DFT results

We ran GFN1-xTB (tight binding) on titanium tantalum carbide (Ti3TaC3) (Cmcm) (-1.6% biaxial strain in the (010) plane) and found that its atomic volume is 10.2 Å3/atom. We ran SevenNet-0 (machine-learned potential) on BaCu2SiSe4 (I222) (-0.8% uniaxial strain along [100]) and found that its atomic volume is 25.5 Å3/atom. When intermetallic Ta5Ag3 (C2/m) (+1.6% biaxial strain in the (010) plane) is calculated with DFT-PBEsol, the atomic volume is 17.6 Å3/atom. When hafnium niobium molybdenum carbide (HfNb2MoC4) (C2/m) (+1.5% uniaxial strain along [001]) is calculated with DFT (LDA), the atomic volume is 10.9 Å3/atom.